First-principles data

When substitutional Ti on Ru sites at the Σ3 (112)[1-10] STGB in CsCl-structured RuAl (4.59 solute atoms per nm²) is calculated with r2SCAN (remark: the solute changed the boundary's structure), the min. Ti-Ru interatomic distance, d_min is 2.43 Å, the min. Ti-Al interatomic distance, d_min is 2.59 Å, the Q_Bader of solute Ti is 1.27 e and the normal expansion relative to the clean grain boundary is 0.07 Å.
When the Ti-decorated (10-12)[1-210] symmetric tilt grain boundary in hcp Ru (substituting for Ru, 1.46 solute atoms per nm²) is calculated with r2SCAN, the min. Ti-Ru interatomic distance, d_min is 2.57 Å, the Q_Bader of solute Ti is 1.47 e and the normal expansion relative to the clean grain boundary is 0.02 Å.